Computed values

HSE06 on r2SCAN geometries predicts that an O atom (bonded to 1 In and 2 Zn; 3.18 Å from the defect) at an O vacancy holding two H (charge 0; as two H on metals; the missing O was bonded to 2 In and 2 Zn; nearest metals Zn at 2.1 Å, In at 2.2 Å, Zn at 2.6 Å, In at 3.2 Å and Ga at 3.4 Å) in underdense amorphous InGaZnO4 of density 5.24 g/cm³ (remark: such values missed their lab check; a learned potential made the glass; includes a lasting rearrangement of the glass) has a ¹⁷O C_Q of 4.75 MHz.

RPBE on r2SCAN geometries predicts that W interstitial in a-Ni60Nb40 (relaxed from the largest voids, mean over sites) (remark: the same calculation in r2SCAN missed its lab check; a learned potential made the glass; other atoms move most in some hops; single hops understate the barrier to diffusion) has a lowest single-hop migration barrier of 1.54 eV.

RPBE on r2SCAN+rVV10 geometries gives one Re atom on free-standing monolayer 1T-SnS2 with two S vacancies, one in each face and as close as they can be (remark: the same calculation in r2SCAN+rVV10 missed its lab check; the top is a crossing of two electronic states; a second code binds it more weakly) a relative energy of the permeation transition state (reference: isolated atom) of -3.86 eV.

r²SCAN predicts that an O atom (bonded to 3 In; 3.41 Å from the defect) at an O vacancy (charge +2; the missing O was bonded to 3 In and 1 Ga; nearest metals Ga at 1.9 Å, In at 2.3 Å, In at 2.5 Å, In at 2.5 Å and In at 3.4 Å) in amorphous ternary oxide containing indium and gallium in a mole ratio of 3 to 1 (remark: such values missed their lab check; a learned potential made the glass; includes a lasting rearrangement of the glass) has a ¹⁷O C_Q of 6.16 MHz and an electric-field-gradient (EFG) asymmetry η of 0.40.

B3LYP-D4/C-PCM gives Si–Si scission by aqueous HF/H3O⁺ in SiH2(SiH3)-SiH3 (Si cluster model) (3 further explicit waters, etchant at 1 mol/L, its parts already together, direct path with no adduct) (remark: this method missed its lab check) a Gibbs free energy rise ΔG (25 °C, between the two barrier-defining points of ωB97M-V) of 157.6 kJ/mol.

r2SCAN on r2SCAN+rVV10 geometries predicts that a C atom (bonded to H, N and C) of intact adsorbed pyrrole on SiO2 (amorphous, dried, strained and exposed Si, free OH: 1.4/nm²) (coverage 0.69 per nm²) (remark: one small patch, and a learned potential made the glass; the surface is metastable, as it has a lower form) has a Bader effective charge of carbon in the ground state of 0.47 e.

PBE0-D3(BJ) on r2SCAN+rVV10 geometries predicts that the reaction Si-N + H2O → Si-OH + H-N of one molecule with one Si-N bond in amorphous phase of Hf2Si2O5N2 (at one 1.69 Å bond picked as typical, with the attacked Si bonded to 3 O and 1 N, and the leaving N to 2 Si and 1 Hf at angles of 121° and 139° to the bond) (remark: a learned potential made the glass; the attacked bond doesn't fully break) has a theoretical Eg(Γ) at the transition state of 5.30 eV and a theoretical zone-center band gap of the reacted supercell of 5.24 eV.

transition-state theory on optB88-vdW//r2SCAN+rVV10 gives the reaction FC6H4NH2 → C6H5FN* + H* (by N-H scission, opening one of the surface's Si-N bonds) on amorphous Si3N4 with surface densities of 4.3 NH2 and 4.3 NH per nm² (1.16 nm² cell, gas at 10 Pa) (remark: r2SCAN+rVV10 missed its lab check on sticking probabilities; a lower path may exist; its edge-sharing tetrahedra may be unusually reactive; one patch of a glass that a learned potential made; the adsorbed and transition states count from slightly different forms of the surface; the product can fall back, so it assumes a further step that takes 1 s; the slab has a lower form) a base-10 logarithm of the per-site net rate in s⁻¹ at 150 °C, assuming no competing reactions of -8.1, a base-10 logarithm of the per-site net rate in s⁻¹ at 250 °C, assuming no competing reactions of -7.2, a base-10 logarithm of the per-site net rate in s⁻¹ at 350 °C, assuming no competing reactions of -8.0 and a base-10 logarithm of the per-site net rate in s⁻¹ at 450 °C, assuming no competing reactions of -8.8.

RPBE//r2SCAN+rVV10 predicts that the removal of one surface atom as SiF2(g) on mono-H-terminated Si(100)-(2×1) (one H bonded to each dimer atom) following adsorption of 1.7 HF per nm² (1.18 nm² cell) (remark: not checked against measurements; a rebuilt layer, which a real surface needn't reach; an upper bound) has a removal energy at the easiest site found, with any ligands taken from the surface of 2.35 eV.

ωB97X-D3(BJ) predicts that gaseous Cu(CO)⁺ (singlet, cation of: carbonylcopper) has a harmonic frequency ω_1 (of 4 modes, lowest first) of 285 cm⁻¹, a harmonic frequency ω_2 (of 4 modes, lowest first) of 286 cm⁻¹, a harmonic frequency ω_3 (of 4 modes, lowest first) of 341 cm⁻¹ and a harmonic frequency ω_4 (of 4 modes, lowest first) of 2354 cm⁻¹.

r2SCAN on r2SCAN+rVV10 geometries gives a C atom (in C8H13Pt; bonded to H, 2 C and Pt; one of 4 alike) of the adsorbed product of the step Pt(MeCp)Me3 → Pt(MeCp)Me2* + Me* on Ru(0001), with a quarter layer of O in hcp hollows (2×2) (coverage 0.99 per nm²) (remark: the product may have lower forms) a Bader effective charge of carbon in the ground state of -0.14 e, a net Bader charge of the core-ionized carbon atom, core-hole charge included of -1.24 e, an extra electrons in the adsorbate's Bader volumes with the core hole relative to the ground state (overestimate of charge transfer) of 0.68 and a difference between the highest and lowest initial-state C 1s shifts of like atoms of 0.35 eV.

HSE06 on r2SCAN geometries predicts that an O atom (bonded to 2 In, 1 Ga and 1 Zn; 2.78 Å from the defect) at interstitial H (charge -1; as a hydroxyl; nearest metals In at 2.7 Å, In at 2.7 Å, In at 3.0 Å, In at 3.3 Å and In at 3.5 Å) in amorphous mixed oxide of indium, gallium and zinc in the atomic proportions 3:1:1 (remark: such values missed their lab check; a learned potential made the glass; it may ionize in a larger cell; metals trap two of the electrons, and in HSE06 such forms are almost never as stable as charge +1; the sign means little, as η is near 1) has a ¹⁷O C_Q of 2.28 MHz.

r2SCAN ΔSCF gives interstitial H in zinc-blende GaAs (F-43m) (charge -1, atom: As with 4 Ga at 2.44 to 2.91 Å, 4.6 Å from the defect) (remark: such values missed their lab check; one k-point can split like atoms by about 0.3 eV) an As 3d core-level shift (CLS) referenced to the ideal bulk crystal of -0.68 eV, an initial-state As 3d binding-energy shift with respect to the pristine crystal of -0.64 eV and a final-state contribution to the As 3d core-level shift relative to the perfect crystal of -0.04 eV.

r2SCAN on r2SCAN+rVV10 geometries predicts that a surface O atom (bonded to H and 2 Al; donating an H bond to O; 2.5 Å below the adsorbate-free surface's top heavy atom) beside reacted SiCl2 (turned into Cl2HOSi (with OH from the slab, on Al)) on a-Al2O3 functionalized with OH at 7.2 groups/nm² (coverage 0.90 per nm²) (remark: one small patch, and a learned potential made the glass; the surface is metastable, as it has a lower form; other products may be lower) has a Bader effective charge of oxygen in the ground state of -1.56 e and a net Bader charge of the core-ionized oxygen atom, core-hole charge included of -0.91 e.

GGA-PBEsol gives wurtzite AlN with Zn on 16.7% of the cation sites and Hf on 16.7% of the cation sites ((0001) film at -1% biaxial strain, one quasi-random Al32Zn8Hf8N48 cell, single domain) (remark: not checked against measurements) an elastic constant C11 of 310 GPa, an elastic constant C12 of 147 GPa, an elastic constant C13 of 124 GPa, an elastic constant C33 of 267 GPa and an elastic constant C44 of 82 GPa.

r2SCAN+rVV10 predicts that an inhibitor layer of bis(dimethylamino)dimethylsilane (bound by SiMe2(NMe2)2 → SiC4H12N* + C2H6N*) on clean TiN(100) surface (1.78 nm² cell) (remark: this method missed its lab check on layers' densities and losses) has a differential reaction energy per molecule between coverages of 0 and 0.6 nm⁻² of -1.53 eV, a differential reaction energy per molecule between coverages of 0.6 and 1.1 nm⁻² of -1.59 eV and a differential reaction energy per molecule between coverages of 1.1 and 1.7 nm⁻² of 0.96 eV.

B3LYP-D4/C-PCM gives the third transition state (TS3) in the mechanism by which H2SO4 breaks the In–O bond of In(OH)2(H2O)-OIn(OH)2(H2O) (a cluster representing In2O3) in water (3 further explicit waters, etchant at 1 mol/L, its parts already together, a path on which the metal first binds the new group; at this point: In-O breaks) an indium–oxygen separation along the bond to the leaving group of 3.260 Å and an imag. freq. (abs. value) of 115 cm⁻¹.

HSE06 predicts that O-vacancy defect near the interface of an amorphous Al2O3 film on amorphous SiO2 (3.7 Å into the amorphous Al2O3 from interface 1, at a site bonded to 3 Al) (remark: one site in one model) has a total spin magnetization in charge state 0 of 0.00 Bohr magnetons and a shortest distance between Al atoms on opposite sides of the vacancy, charge state 0 of 2.54 Å.

B2GP-PLYP-D3(BJ)//ωB97X-D3(BJ) predicts that the gas-phase dissociative ionization e⁻ + SH(NEt2) → S(NEt2) + H⁺ + 2 e⁻ (remark: not checked against measurements) has a thermochemical onset at 0 K of 16.35 eV.

binary-encounter-Bethe (BEB) theory on Hartree-Fock orbitals with an ωB97M-V threshold predicts that gaseous Si(NHMe) (name: (methylamido)silicon) (remark: not checked against measurements) has an electron-impact ionization rate constant (Maxwellian EEDF, Te = 2 eV) of 1.2e-15 m³/s, an electron-impact ionization rate constant (Maxwellian EEDF, Te = 3 eV) of 5.5e-15 m³/s, an electron-impact ionization rate constant (Maxwellian EEDF, Te = 5 eV) of 2.2e-14 m³/s and an electron-impact ionization rate constant (Maxwellian EEDF, Te = 10 eV) of 8.3e-14 m³/s.

r2SCAN-D4//ωB97X-D3(BJ) gives the gas-phase dissociative electron attachment e⁻ + SiF3(OH) → SiF2(OH) + F⁻ (remark: not checked against measurements) a thermochemical onset at 0 K of 3.56 eV.

r2SCAN+rVV10//rev-vdW-DF2 predicts that the AlH(CH3)2Cl + ScCl2 → Al(CH3)2Cl + ScHCl2 reaction with all species adsorbed on Al/Sc-terminated Al3Sc(111) (remark: this method puts whole depositions too far uphill) has a reaction energy E_rxn, non-interacting separate adsorbates of -0.12 eV.

HSE06 on r2SCAN geometries predicts that La2O3 (P-3m1) (A-type structure, in tension along [10-10], other stresses relaxed) (remark: the same calculation in r2SCAN missed its lab check) has an estimated ideal tensile strength σ_ideal at the r2SCAN peak-stress strain of 12.5 GPa.

r²SCAN predicts that P42/nmc tetragonal ZrO2, Ba on 6.25% of cation sites, compensating O vacancies on 3.12% of O sites (clamped to the polar phase's (111) plane at +2% biaxial strain, in its own lowest orientation, one quasi-random Zr30Ba2O62 cell) (remark: not checked against measurements; the tetragonal cell is distorted, and is tetragonal only on average) has a theoretical Eg (counting any defect levels) of 4.11 eV.